{"compound": "amorphous gallium zinc oxide with an atomic Ga:Zn ratio of 2:1", "system": "Ga atom (bonded to 5 O; 2.37 Å from the defect) at interstitial H (charge -1; as a hydroxyl; nearest metals Ga at 2.4 Å, Zn at 2.5 Å, Zn at 2.7 Å, Ga at 3.2 Å and Ga at 3.2 Å)", "method": "HSE06 on r²SCAN geometries", "remark": "such values missed their lab check; a learned potential made the glass; metals trap two of the electrons", "quadrupole coupling C_Q of ⁷¹Ga [MHz]": 9.9}
{"compound": "In-Ga-Zn oxide (amorphous, 3:1:1 metal atomic ratio)", "system": "In atom (bonded to 6 O at 2.12 to 2.25 Å) (the lower in coupling of 2 such), no defects, quench #7", "method": "LAK on r²SCAN geometries", "remark": "such values missed their lab check, which had only other elements; a learned potential made the glass", "quadrupole coupling C_Q of ¹¹⁵In [MHz]": -157}
{"compound": "the aqueous conversion of [Zr(C6H10NO4)(OH)(H2O)2] (capped octahedral, singlet, ligand bound by 2 alcohol O, 1 amine N and 1 carboxyl O) to [Zr(C6H11NO4)(OH)2(H2O)] (pentagonal bipyramidal, singlet, ligand bound by 1 alcohol O, 1 alcohol OH, 1 amine N and 1 carboxyl O, protonated at coordinated alcohol O)", "system": "balanced by liquid water; ligand, in any protonation state: bicinate", "method": "PBE0-D3(BJ)/SMD//B3LYP-D4 with no outer waters", "remark": "not checked against measurements", "standard Gibbs energy change at 25 °C [kJ/mol]": 2.3}
{"compound": "H₂O₂ decomposition (H₂O₂* → 2 OH*) on Mo(110) predosed with 2.3 EtCp per nm²", "system": "A = 1.75 nm²", "method": "harmonic transition-state theory on r²SCAN+rVV10//rev-vdW-DF2", "remark": "the same calculation in rev-vdW-DF2 missed its lab check on clean surfaces' barriers; any barrier to entering the layer is left out; no saddle, as the path falls straight to the products", "log10 of the reaction probability per collision from the gas (300 °C, if the layer doesn't block it)": 0.0}
{"compound": "monoclinic gallium sesquioxide", "system": "cadmium substituting for gallium, gallium site having 6 oxygen neighbours, mean distance 2.00 Å, excess of spin-up over spin-down worth 2 μB at charge +1 and 1 μB at charge 0", "method": "HISS", "remark": "the host also self-traps holes; such values missed their lab check", "vertical emission energy if radiative (hole capture at charge 0) [eV]": 0.10, "vertical photoionization energy (hole release from charge +1) [eV]": 2.53}
{"compound": "a free-standing (0001) film of 7 cation layers cut from wurtzite (P63mc) AlN", "system": "2×2 cell, with 3 × (OH⁻ added on the positive face and H⁺ added on the negative face), doped with 1 In for Al per 33 Å² cell, dopants in the middle layers", "method": "r²SCAN+rVV10", "remark": "not checked against measurements", "mean change on doping in the bond vectors of cation layer 1 (counted from the polarization's positive face) [Å]": 0.01, "mean change on doping in the bond vectors of cation layer 2 (counted from the polarization's positive face) [Å]": 0.02, "mean change on doping in the bond vectors of cation layer 3 (counted from the polarization's positive face) [Å]": 0.07, "mean change on doping in the bond vectors of cation layer 4 (counted from the polarization's positive face) [Å]": 0.11, "mean change on doping in the bond vectors of cation layer 5 (counted from the polarization's positive face) [Å]": 0.05, "mean change on doping in the bond vectors of cation layer 6 (counted from the polarization's positive face) [Å]": 0.01}
{"compound": "bare Ru(0001) slab", "system": "surface Ru atom (bonded to 9 Ru, and to Cl of the adsorbate; level with the adsorbate-free surface's top heavy atom; one of 5 alike) beside the adsorbed product of the step SiCl4 → SiCl3* + Cl*, adsorption density 0.99 nm⁻²", "method": "r²SCAN ΔSCF on r²SCAN+rVV10 geometries", "remark": "its lab check passed, but had no case like this; the product may have lower forms", "core-level Ru 3d5/2 binding energy (from the Fermi level, calibrated to one measured line) [eV]": 279.73, "core-level Ru 3d5/2 binding-energy shift (relative to the substrate's own line) [eV]": -0.27, "initial-state part of the Ru 3d5/2 shift (relative to the substrate's own line) [eV]": -0.21, "final-state (screening) part of the Ru 3d5/2 shift (relative to the substrate's own line) [eV]": -0.06}
{"compound": "Si0.5Ge0.5(100)-(2×1), with one H on each dimer atom", "system": "etch step F2(g) → F (on a further Ge and a further Si) + F (on the site's own Si), with the surface's Ge-Si parted (the first reaction of F2 near the Si-Ge dimer bond of (*GeH)(*Si)2SiH), at a site with one Si that starts bonded to H at 1.49, Si at 2.35, Si at 2.36 and Ge at 2.46 Å, 1.22 nm² cell", "method": "HSE06-D3(BJ)//r²SCAN+rVV10", "remark": "not checked against measurements; one random arrangement of the alloy", "reaction energy (from the separated reactants to the product) [eV]": -5.66}
{"compound": "amorphous gallium zinc oxide with an atomic Ga:Zn ratio of 1:1", "system": "Ga atom (neighbours O at 1.85, 1.87 and 1.91 Å; H at 1.55 Å; nearest metal Ga at 3.09 Å; 1.55 Å from the defect) at interstitial H (charge -1; as H on metal; nearest metals Ga at 1.6 Å, Ga at 2.5 Å, Zn at 2.7 Å, Ga at 2.8 Å and Zn at 3.0 Å)", "method": "LAK ΔSCF on r²SCAN geometries", "remark": "not checked against measurements; a learned potential made the glass; usually not the lowest form at this charge; includes a lasting rearrangement of the glass; without the cell's charged background, about 0.2 eV higher per unit of positive charge", "core-level Ga 2p binding-energy shift (relative to its element's mean in the defect-free film) [eV]": -0.18}
{"compound": "transition structure for formation of RuO(C₂H₅)F₃ and Zn(C₂H₅)F via gas-phase ligand exchange of RuOF₄ with Zn(C₂H₅)₂", "system": "S = 0 pathway", "method": "ωB97X-V", "magnitude of the imaginary frequency [cm-1]": 124, "total Hirshfeld charge on the first reactant's atoms [e]": -0.01}
{"compound": "In-Ga-Zn oxide (amorphous, 2:1:3 metal atomic ratio)", "system": "O atom (bonded to 2 In and 2 Zn; 3.88 Å from the defect) at interstitial H (charge -1; as a hydroxyl; nearest metals Ga at 2.3 Å, In at 2.7 Å, Zn at 2.7 Å, In at 2.9 Å and In at 3.0 Å)", "method": "HSE06 on r²SCAN geometries", "remark": "such values missed their lab check; a learned potential made the glass; the structure isn't a minimum in HSE06; it may ionize in a larger cell; metals trap two of the electrons, and in HSE06 such forms are almost never as stable as charge +1; the sign means little, as η is near 1", "quadrupole coupling C_Q of ¹⁷O [MHz]": 2.16}
{"compound": "HfO2", "space_group": "Pca21", "system": "C on O's site next to Y on Hf's site, charge -1, at a 4-fold site of O, C1 symmetry, local vibrational mode: the only one, an asymmetric Hf-C-Hf stretch", "method": "DFT-r2SCAN", "share of the mode's kinetic energy (on the defect's C)": 0.85}
{"compound": "cubic scandium sesquioxide", "space_group": "Ia-3", "system": "Nᵢ migration, path: the lowest for long-range travel, charge +3", "method": "DFT-PBEsol", "remark": "not checked against measurements", "migration barrier [eV]": 0.52}
{"compound": "oxidation of the Si-Si bond in the silicon cluster model SiH(SiH₃)F-SiH₃ by aqueous H₂O₂/NH₃", "system": "3 additional explicit water molecules, 1 M preassociated etchant, stepwise oxidation", "method": "ωB97M-V/C-PCM//B3LYP-D4", "remark": "this method missed its lab check; the change with temperature is unreliable", "log10 of the Eyring rate per bond in s⁻¹ (80 °C, 1 mol/L of preassociated etchant)": 5.2}
{"compound": "an extra Co atom in amorphous MgAl2O4", "system": "charge +3, Fermi level at mid-gap, mean over cells' lowest sites", "method": "HSE06 on r²SCAN geometries", "remark": "not checked against measurements; a learned potential made the glass", "solution energy (against a free Co atom) [eV]": -0.48}
{"compound": "bare W(110)", "system": "surface W atom (bonded to 10 W, and to Ga of the adsorbate; level with the adsorbate-free surface's top heavy atom; one of 3 alike) beside the adsorbed product of the step GaMe3 → GaMe2* + Me*, coverage 0.88 per nm²", "method": "RPBE ΔSCF on r²SCAN+rVV10 geometries", "remark": "its lab check passed, but had no case like this; the product may have lower forms", "core-level W 4f7/2 binding energy (from the Fermi level, calibrated to one measured line) [eV]": 31.15, "core-level W 4f7/2 binding-energy shift (relative to the substrate's own line) [eV]": -0.24}
{"compound": "(2×1)-reconstructed Si(100) surface with one H per dimer atom, of which 0.8 per nm² are then replaced with I", "system": "recoil ejection of SiI from the surface, center-of-mass impulse on SiI along the outward normal, with its Si atom 2.29 Å below the highest atom and 3 Si-Si bonds to the substrate, cell area 1.18 nm², T = 0 K", "method": "RPBE on r²SCAN geometries", "remark": "the same calculation in r2SCAN missed its lab check on differences between elements' cohesive energies", "frozen-atom removal energy (to take neutral SiI far away with every atom frozen) [eV]": 5.64}
{"compound": "ordered Mg₀.₁₂₅Zn₀.₈₇₅Se", "space_group": "F-43m", "system": "tantalum in an interstitial position, alloy with ordered site occupancies", "method": "r²SCAN with HSE06 band edges", "remark": "a lower state may be missing; spin-orbit coupling matters here, and is left out; less sure for a partly filled d or f shell; an unsure finite-size correction; the host's gap may be too narrow", "transition level above valence band (+3/+2) [eV]": 0.46, "transition level below conduction band (+3/+2) [eV]": 2.04}
{"compound": "wurtzite AlN", "space_group": "P63mc", "system": "Y on Al's site next to Y on Al's site, charge -1, spin 1/2, about Cs symmetry, nucleus: Al with 4 N at 1.86 to 1.94 Å, 3.08 Å from the atom with the most spin", "method": "PBEsol on HSE06 geometries", "remark": "the sign means little, as η is near 1", "quadrupole coupling eQVzz/h of ²⁷Al [MHz]": -4.21}
{"compound": "bare Ni(111)", "system": "ordered monolayer of the phosphonic acid C7H9O3P (R-PO(OH)2 → RPO3H* + ½ H2, R = benzyl), 3.85 molecules per nm², 2 per cell", "method": "rev-vdW-DF2", "remark": "not checked against measurements; uncertain by about 0.2 μB", "change in the ferromagnetic slab's spin moment on coating [μB per molecule]": 0.2}
{"compound": "heavily doped InSb (F-43m) with 3.12% substitution of In by Ca ([Ca] = 4.5×10²⁰ cm⁻³)", "system": "non-SOC calculation, ordered array of charge-neutral dopants, undoped r2SCAN+rVV10 cell parameters", "method": "HSE06 on r²SCAN geometries", "remark": "this method missed its lab check", "calculated change in the band gap (undoped host with as many holes in jellium) [eV]": -0.012, "rise of the absorption edge (undoped host with as many holes in jellium) [eV]": 0.392, "optical effective mass (undoped host with as many holes in jellium) [m_e]": 0.369, "unscreened plasma energy (undoped host with as many holes in jellium) [eV]": 1.30}
{"compound": "layered hexagonal (held flat) ZnO with Ce on 4.17% of the cation sites and compensating vacancies on 4.17% of the cation sites", "system": "stress-free, one quasi-random Zn44Ce2O48 cell", "method": "r²SCAN+rVV10", "effective coordination number of Zn": 4.4, "mean bond length of Zn [Å]": 2.020, "effective coordination number of Ce": 3.9, "mean bond length of Ce [Å]": 2.148, "effective coordination number of O": 4.2, "mean bond length of O [Å]": 2.026}
{"compound": "beta-Si3N4", "space_group": "P63/m", "system": "Si on N's site next to Ti on Si's site, charge 0, spin 1/2, on the N site with 3 Si at a mean 1.73 Å, about Cs symmetry, nucleus: Si with 3 N at 1.78 to 1.79 Å, 2.5 Å from the atom with the most spin", "method": "DD-PBE0 on HSE06 geometries", "net spin on the atom (in its Voronoi cell) [electrons]": -0.020}
{"compound": "amorphous In-Ga-Zn oxide (In:Ga:Zn = 2:1:1)", "system": "O atom (neighbours Ga at 1.85 Å (which has 4 O), Zn at 1.99 Å (4 O), In at 2.12 Å (6 O), In at 2.33 Å (5 O)), defect-free, quenched sample 5, 1 eV broadening, energy scale calibrated to ZnO's measured peak", "method": "r²SCAN with half a core hole", "remark": "not checked against measurements; a learned potential made the glass", "peak cross-section of the O K-edge absorption (1st of 2 peaks) [Mb]": 0.96, "peak cross-section of the O K-edge absorption (2nd of 2 peaks) [Mb]": 1.08}
{"compound": "an As vacancy near the interface of pseudomorphic In0.5Al0.5As on In0.5Ga0.5As(001)", "system": "8.1 Å into the In0.5Al0.5As from interface 2, at a site bonded to 2 Al + 2 In", "method": "TASK", "remark": "one site in one model; the defect moves or rebonds away from this site; includes a wider rearrangement of the stack; not converged with the cell's size; the same calculation in HSE06 missed its lab check", "effective correlation energy U (charge -2) [eV]": -0.31}
{"compound": "GaAs(110) surface, no adsorbates or surface termination groups", "system": "reaction TiCl4 → TiCl3* + Cl* (dissociative adsorption), surface supercell of 1.35 nm²", "method": "r²SCAN+rVV10", "zero-point correction to the activation barrier (from the adsorbed state) [eV]": 0.00, "zero-point correction to the transition-state energy (relative to the separated reactants) [eV]": 0.01, "zero-point correction to the adsorption energy before reaction [eV]": 0.01, "zero-point correction to the reaction energy (from the separated reactants to the product) [eV]": 0.01}
{"compound": "Be-doped rock-salt CaO (8 Be replacing Ca in 16 formula units)", "system": "single quasirandom supercell with P1 symmetry at zero stress, pseudocubic axes a, b, c from shortest to longest", "method": "DFT (LDA)", "remark": "the same calculation in r2SCAN+rVV10 missed its lab check; the rock-salt cell is probably only metastable; the rock-salt cell is partly reconstructed", "soft-mode frequency along a [cm-1]": 124, "soft-mode frequency along b [cm-1]": 267, "soft-mode frequency along c [cm-1]": 124, "soft-mode share of the ionic permittivity along a": 0.11, "soft-mode share of the ionic permittivity along b": 0.15, "soft-mode share of the ionic permittivity along c": 0.09}
{"compound": "nickel disilicide", "system": "open ledge with line direction [11-2] on the (111)-oriented surface, structure fluorite, unreconstructed, step height 1 layer", "method": "DFT-PBEsol", "remark": "the same calculation in r2SCAN+rVV10 missed its lab check", "step formation energy per length (extrapolated to an isolated step from terraces 3.8 to 13.3 Å wide) [meV/Å]": 176.2}
{"compound": "ZnEt2 adsorbed on bare amorphous Al2O3", "system": "coverage 0.90 per nm², reacted: split into ZnC2H5 (on O) and C2H5 (on Al), 1 Zn-C bond opened", "method": "rev-vdW-DF2//r²SCAN+rVV10", "remark": "not checked against measurements; one small patch, and a learned potential made the glass; other products may be lower", "reactive adsorption energy from the gas (negative if exothermic) [eV]": -1.68}
{"compound": "interstitial Ag in borosilicate glass at 4 B : 15 Si", "system": "EF = (E_VBM + E_CBM)/2", "method": "PBEsol on r²SCAN geometries", "remark": "not checked against measurements; the glass is a bond-switching model", "most stable charge state [e]": 1}
{"compound": "silyl-transfer reaction RuF₅ + Si₂Cl₆ → Ru(SiCl₃)F₄ + SiCl₃F in the gas phase", "method": "CCSD(T)//ωB97X-D3(BJ)", "remark": "not checked against measurements; a species has a lower, rearranged form", "reaction enthalpy at 298 K [kJ/mol]": -312.8}
{"compound": "NaCl-type GaN with 4.17% Ca and 4.17% Ge substitution on the cation sublattice", "system": "stress-free, Ga₄₄Ca₂Ge₂N₄₈ SQS supercell, one configuration", "method": "HSE06 on r²SCAN+rVV10 geometries", "remark": "not checked against measurements", "highest filled level relative to the wurtzite phase's (aligned at the anions) [eV]": 0.14, "lowest empty level relative to the wurtzite phase's (aligned at the anions) [eV]": -1.30}